DFT results

the wet-etch step in which aqueous H2O2 breaks the Ta-O bond of the Ta2O5 cluster model TaO(OH)2-OTaO(OH)2 while keeping its own O-O bond (3 additional explicit water molecules, 1 M etchant, pathway in which the metal first binds the incoming group) was studied in ωB97M-V/C-PCM//B3LYP-D4 (remark: this method missed its lab check; includes the metal's uptake of water; the metal may hold too few waters; forms with a further bridge, which can be much lower, were left out), where its Gibbs energy of the first intermediate relative to the separated reactants (with the bond whole and a new group other than water on the metal, 25 °C) equals -144.1 kJ/mol, its Gibbs energy of the second intermediate relative to the separated reactants (with the bond whole and a new group other than water on the metal, 25 °C) equals -144.1 kJ/mol and its Gibbs energy of the third transition state relative to the separated reactants (2 H transfers, 25 °C) equals -77.0 kJ/mol.